Compound; Symmetry; Case; Method; Remark; Result; experimental value
VLi2Se2; P-4m2, #115; [001]–[100] shear strain: +6.75%; r²SCAN; -; "near-Fermi-level density of states (DOS, window half-width ≈ 0.2 eV) 0.291 states/eV per atom; near-EF spin polarization 99.90 %; maximum site-projected spin moment 2.573 μB"; -
Nb2SnS6; P-3m1, #164; -; r²SCAN+rVV10; -; near-Fermi-level density of states (DOS, window half-width ≈ 0.2 eV) 0.472 states/eV per atom; -
ordered Hf0.5Ti0.5Se2; P-4m2, #115; under 4 GPa pressure; PBEsol; doubtful; near-Fermi-level density of states (DOS, window half-width ≈ 0.2 eV) 0.122 states/eV per atom; -
AuGa2; Fm-3m; -; PBEsol; -; "near-Fermi-level density of states (DOS, window half-width ≈ 0.2 eV) 0.304 states/eV per atom; average Fermi velocity 11.32 10⁵ m/s"; -
NbFeBa2O6; P4/mmm, #123; ε_biax = +2.4% in the (001) plane; vdW-DF-C09; -; "near-Fermi-level density of states (DOS, window half-width ≈ 0.2 eV) 0.281 states/eV per atom; near-EF spin polarization -34.06 %; maximum site-projected spin moment 3.348 μB"; -
TaAuPb2O6; Fm-3m, #225; -; PBE; -; near-Fermi-level density of states (DOS, window half-width ≈ 0.2 eV) 0.265 states/eV per atom; -
SnNbS2Se2; P-6m2, #187; -; LDA; -; near-Fermi-level density of states (DOS, window half-width ≈ 0.2 eV) 0.491 states/eV per atom; -
TlAg2Li; I4/mmm, #139; -; r²SCAN; -; near-Fermi-level density of states (DOS, window half-width ≈ 0.2 eV) 0.302 states/eV per atom; -
Se; Pmma, #51; -; r²SCAN+rVV10; -; near-Fermi-level density of states (DOS, window half-width ≈ 0.2 eV) 0.451 states/eV per atom; -
TaNbC2; P-6m2; -; PBE; -; "near-Fermi-level density of states (DOS, window half-width ≈ 0.2 eV) 0.400 states/eV per atom; average Fermi velocity 4.421 10⁵ m/s"; -
Ag4CuAl5; P-6m2; at 4.5 GPa; PBE; -; near-Fermi-level density of states (DOS, window half-width ≈ 0.2 eV) 0.246 states/eV per atom; -
SnAu5; R32, #155; -; PBE; -; near-Fermi-level density of states (DOS, window half-width ≈ 0.2 eV) 0.281 states/eV per atom; -
B1 ScN; -; -; WC; -; "near-Fermi-level density of states (DOS, window half-width ≈ 0.2 eV) 0.029 states/eV per atom; arithmetic mean of the Voigt and Reuss shear moduli 168.0 GPa; polycrystalline Young's modulus (Hill) 398.9 GPa; second-order elastic constant C11 428.3 GPa; second-order elastic constant C12 105.1 GPa; second-order elastic constant C44 172.4 GPa"; -
Mo3Se4Te2; P-3m1, #164; -; rev-vdW-DF2; doubtful; near-Fermi-level density of states (DOS, window half-width ≈ 0.2 eV) 0.311 states/eV per atom; -
ordered Hf0.5Zr0.5N; P-6m2, #187; under uniaxial strain of +1% in the [1-100] direction, other dimensions fixed; PBE; -; "near-Fermi-level density of states (DOS, window half-width ≈ 0.2 eV) 0.268 states/eV per atom; E_strain 1.665 meV per atom; uniaxial stress (tension positive) 4.750 GPa"; -
ordered Ta0.75Nb0.25W0.25Mo0.75; Cmm2, #35; -; AM05; -; near-Fermi-level density of states (DOS, window half-width ≈ 0.2 eV) 0.658 states/eV per atom; -
Pt6GeSi2; P-6, #174; ε_biax = -1.5% in the (0001) plane; PBEsol; -; "near-Fermi-level density of states (DOS, window half-width ≈ 0.2 eV) 0.202 states/eV per atom; E_strain 4.159 meV per atom; average in-plane normal stress (+ tensile, − compressive) -3.115 GPa"; -
NbScSe4; P-6m2, #187; -; r²SCAN; -; near-Fermi-level density of states (DOS, window half-width ≈ 0.2 eV) 1.004 states/eV per atom; -
FeBiO3; R3m, #160; -; PBEsol; -; "near-Fermi-level density of states (DOS, window half-width ≈ 0.2 eV) 0.552 states/eV per atom; near-EF spin polarization -57.76 %; maximum site-projected spin moment 2.513 μB; ΔE relative to C2/m 14.80 meV per atom"; FeBiO3 (R3c): ordered moment = 3.75 μB (for Fe)
KCuNbN2; P-4m2; -; PBEsol; -; near-Fermi-level density of states (DOS, window half-width ≈ 0.2 eV) 0.519 states/eV per atom; -
B2 TiRu; Pm-3m; -2.4% uniaxial strain along [110]; PW91; -; "near-Fermi-level density of states (DOS, window half-width ≈ 0.2 eV) 0.264 states/eV per atom; average Fermi velocity 7.003 10⁵ m/s; E_strain 7.063 meV per atom; uniaxial stress (tension positive) -6.047 GPa"; -
In2RhLi; Fm-3m, #225; -; LDA+SOC; -; "near-Fermi-level density of states (DOS, window half-width ≈ 0.2 eV) 0.357 states/eV per atom; average Fermi velocity 9.126 10⁵ m/s"; -
WSi2; Fm-3m; -; r²SCAN; -; "near-Fermi-level density of states (DOS, window half-width ≈ 0.2 eV) 0.748 states/eV per atom; average Fermi velocity 5.235 10⁵ m/s; ΔE relative to P6222 832.0 meV per atom"; -
Ru2LaRbO6; P4/mmm, #123; constrained to the KLaRu2O6 lattice; r²SCAN; -; "near-Fermi-level density of states (DOS, window half-width ≈ 0.2 eV) 0.309 states/eV per atom; near-EF spin polarization -59.71 %; maximum site-projected spin moment 1.414 μB"; -